crystal & symmetry & theory & result \\
\hline
Bi$_5$Ti$_3$Cs & P6/mmm, #191 & AM05 & cell parameter a 5.731 angstrom; cell length c 9.825 angstrom \\
trigonal EuMg2Sb2 & P-3m1, No. 164 & PBE0 & calculated smallest valence-to-conduction band separation at the same k-point 2.51 eV \\